At the LDA level, LiAgAl2Te3Se [#8] (remark: doubtful: it includes the strain energy of another functional's geometry) shows an energy of mixing from LiAgAl2Se4 and LiAgAl2Te4 in the I-42m structure of 6.964 meV/atom.